When Zn3PI3 (Pm) is calculated with MS-PBEl, the direction-averaged hole mass mh (harmonic mean) is 0.841 m_0.

When L12 NbRu3 (uniaxial [001] strain of +1%) is calculated with r²SCAN (remark: without LO-TO splitting), the highest phonon wavenumber at q = 0 (without LO–TO splitting) is 201 cm-1.

We ran r²SCAN on ZrPbO4 (I4_1/a) and found that its heat of formation is -2.31 eV per atom.

When Cs4BaSr3Bi4 (I-42m) ((001) biaxial strain, ε = +0.8%) is calculated with HSE06, the unit-cell parameter a is 8.373 Å, the lattice constant c is 17.96 Å, the crystal density is 4.662 g/cm³, the average nearest-neighbor distance ⟨dNN⟩ is 3.578 Å, the shortest bond length from Ba to its first coordination sphere is 3.501 Å and the maximum distance from Ba to its first-shell neighbors is 3.501 Å.

When LaPtSiN (P4/nmm) is calculated with PBEsol, the near-Fermi-level density of states (DOS, window half-width ≈ 0.2 eV) is 0.365 states/eV per atom, the GH is 70.58 GPa, the aggregate Young's modulus Y (VRH) is 184.4 GPa, the elastic stiffness constant C11 is 209.9 GPa, the elastic stiffness constant C12 is 115.6 GPa and the elastic stiffness constant C13 is 120.6 GPa.

When PbZnBr2I2 (C2/m) is calculated with MACE-MPA-0+D3(BJ) (machine-learned potential), the frequency of the lowest Γ-point optical mode (negative values denote imaginary frequencies) is 36.22 cm-1.

When V2W2C3 (Imm2) is calculated with HSE06, the computed band gap Eg is 0.00 eV.

We ran PBEsol on LiLuC2O6 (R-3) and found that its frequency of the lowest Γ-point optical mode (negative values denote imaginary frequencies) is 96.27 cm-1, its ε∞ (isotropic average) is 3.068, its n∞ (orientational average) is 1.752 and its Δn (ne − no) is -0.239.

We ran PBEsol+SOC on ZrAu2Al (Fm-3m) and found that its near-Fermi-level density of states (DOS, window half-width ≈ 0.2 eV) is 0.344 states/eV per atom and its average electron speed at the Fermi level is 6.880 10⁵ m/s.

We ran MACE-MPA-0 (machine-learned potential) on KMg2GaO4 (I-42m) and found that its frequency of the lowest Γ-point optical mode (negative values denote imaginary frequencies) is 155.6 cm-1.

We ran optB86b-vdW on In2GaAl2P5 (I-4m2) and found that its computed smallest direct gap is 1.457 eV.

We ran HSE06 on Na2InGaS4 (I-42m) and found that its computed band gap Eg is 2.59 eV.